Calculated properties

| compound | case | method | remark | result |
|---|---|---|---|---|
| gas-phase dissociative electron attachment e⁻ + AlH2Ph → AlH2 + Ph⁻ | - | r²SCAN-D4//ωB97X-D3(BJ) | not checked against measurements | 0 K thermochemical threshold energy 2.81 eV |
| clean Pt(111) surface | reaction HfCl4 → HfCl3* + Cl* at a full inhibitor layer of trimethoxy(propyl)silane (bound by Si(nPr)(OMe)3 → SiC6H15O3* + ½ H2; 1.8 per nm²), in-plane cell area 1.67 nm², pressure of the gas 10 Pa | transition-state theory on optB88-vdW//r²SCAN+rVV10 | not checked against measurements; from a constrained structure, not a true saddle; the product can fall back, so it assumes a further step that takes 1 s; the top may be a constrained point on the way into the layer; with estimated vibrations | log10(r_net / s⁻¹) per site at 150 °C, competing reactions neglected -4.3; log10(r_net / s⁻¹) per site at 250 °C, competing reactions neglected -3.7; log10(r_net / s⁻¹) per site at 350 °C, competing reactions neglected -4.8 |
| the reaction CH3CHC* → CH2CHC* + H* on Rh(211) | - | RPBE//rev-vdW-DF2 | not checked against measurements | ΔEr (each adsorbed species calculated separately) -0.21 eV |
| a-InGaZnO₄ model prepared by cooling at 3 K/ps | In atom (neighbours O at 2.08, 2.11, 2.21, 2.22, 2.26 and 2.58 Å; nearest metal Ga at 3.06 Å; 4.84 Å from the defect) at an O vacancy (charge +1; the missing O was bonded to 1 In, 1 Ga and 1 Zn; nearest metals In at 1.8 Å, Ga at 2.2 Å, Zn at 2.2 Å, Zn at 2.8 Å and Ga at 3.0 Å) | DFT-r2SCAN | not checked against measurements; a learned potential made the glass; it may ionize in a larger cell; this method's Ga and In couplings were 30 to 70% too small in two measured radicals; the isotropic part lacks core polarization; this form is never the stable one in HSE06 | isotropic hyperfine interaction with the indium-115 nucleus 92.3 MHz; principal hyperfine parameter Aii of ¹¹⁵In (smallest in magnitude) 91.5 MHz; intermediate-magnitude principal value of the ¹¹⁵In hyperfine tensor 92.0 MHz; principal value of A(¹¹⁵In) with the largest magnitude 93.3 MHz |
| gaseous WF6(NH2Me) | - | PBE0-D3(BJ) | - | shortest W-F bond length (center to ligand) 1.850 angstrom; maximum centre–ligand W–F bond distance 1.870 angstrom; W-N internuclear separation (center-ligand) 2.284 angstrom; IAO net atomic charge on the central tungsten atom 2.43 e; Bader charge of the central W atom 3.48 e |
| bare W(110) surface | ordered monolayer of the phosphonic acid C4H11O3P (R-PO(OH)2 → RPO3* + H2, R = butyl) | BEEF-vdW on rev-vdW-DF2 geometries | this kind of calculation missed its lab check | most favourable monolayer density in terms of energy per molecule (of 3.54, 4.04 and 4.72) 4.04 molecules/nm² |
| rupture of the Si–N linkage upon HF₂⁻ attack on Si(NH₂)(OH)₂–NHSiH₃ (a molecular model of silicon nitride) in aqueous media | 3 additional explicit water molecules, 1 M etchant, associative mechanism | LC-ωPBE-D3(BJ)/SMD//B3LYP-D4 | this method missed its lab check | Gibbs free energy of the reactant complex relative to the separated reactants at 25 °C 6.7 kJ mol⁻¹; Gibbs free energy of the first transition state (Si-F bond formation) relative to the separated reactants at 25 °C 31.4 kJ mol⁻¹; G(first intermediate, adduct) − G(separated reactants) at 25 °C -28.0 kJ mol⁻¹; relative Gibbs energy of the adduct INT2 (25 °C, separated reactants as zero) 29.9 kJ mol⁻¹; Int3 adduct free energy vs. free reactants (25 °C) 10.2 kJ mol⁻¹; Gibbs free energy of the fourth transition state (Si-N bond cleavage) relative to the separated reactants at 25 °C 22.3 kJ mol⁻¹ |
| clean (100)-oriented TiN surface | reaction [C4H10N]* + MoCl5 → Cl* + [C4H10N]MoCl4 at a full inhibitor layer of butylamine (bound by BuNH2 → C4H10N* + ½ H2; 5.6 per nm²), 1.78 nm² supercell | optB88-vdW//r²SCAN+rVV10 | not checked against measurements; the separated products may be too high | reaction energy from the separated reactants to the separated products -0.87 eV |